Calculated properties

| compound | symmetry | system | method | result | expt. |
|---|---|---|---|---|---|
| ErPdGa2 | Cmcm | - | r2SCAN | volume per atom 17.9 Å³ per atom | - |
| Li2Ir | P6/mmm | (11-20) surface | PBE | workfunction 3.86 eV | - |
| SiO2: α-quartz with 2 F and 2 H added, and 1 O removed, in charge state +2, structure 6d2d38 | - | - | r2SCAN | energy relative to the initial configuration -1.27 eV | - |
| anhydrous calcium sulfate | I-42m | - | r2SCAN | density ρ 3.01 g/cm³; decomposition energy (negative if stable) 20 meV/atom; cohesive energy per atom 5.10 eV per atom | CaSO4 (CaSO4 II (anhydrite), Cmcm): density = 2.96 g/cm³; CaSO4 (Cmcm): cohesive energy = 2887.8 kJ/mol (298 K, standard enthalpy of atomisation) |
| La2NiI | P6_3/mmc | (0001)-oriented surface, no spin | r2SCAN+rVV10 | surface energy γ 0.49 J/m^2 | - |
| Cu2Al2SeS3 | C2 | - | DD-r2SCANH with spin-orbit coupling | lowest direct band-to-band transition energy minus band gap in DD-r2SCANH 0.00 eV | - |
| Rb5TeCl3 | P4/mmm | - | r2SCAN+rVV10 | net magnetic moment μ 0.00 μ_B/atom | - |
| BeUO4 | Cmcm | - | r2SCAN+rVV10 | density ρ 7.24 g/cm³; decomposition energy (negative if stable) 77 meV/atom; cohesive energy per atom 6.64 eV per atom | - |
| NaLuO2 | I4_1/amd | - | r2SCAN, of the electrons alone, at long wavelengths | index of refraction 1.888; refractive index anisotropy (Δn) 0.014 | - |
| LiScTe2 | P-3m1 | - | r2SCAN+rVV10 | enthalpy of formation -1.40 eV per atom | - |
| MnP-type WP | Pnma | - | PBEsol | net magnetic moment μ 0.00 μ_B/atom | - |
| Br–Si–NH–Si(O)–OCH3 dimers at +0.5% strain | - | - | VASP (PBE, half hole) | ΔEB(Si 2p) of the left atom 1.32 eV; ΔEB(Si 2p) of the right atom 1.69 eV | - |
| La2C2Cl | C2/c | - | r2SCAN+rVV10 | γ (most stable face and termination) 0.64 J/m^2 | - |
| Hf(HPO3)2 | P2_1/c | - | r2SCAN+rVV10 | enthalpy of formation -2.34 eV per atom | - |
| AgTi2TaS6 | R-3 | (0001)-oriented surface | r2SCAN+rVV10 | workfunction 4.00 eV | - |
| thorium nitride chloride | P4/nmm | - | r2SCAN+D4 | enthalpy of formation -2.51 eV per atom | - |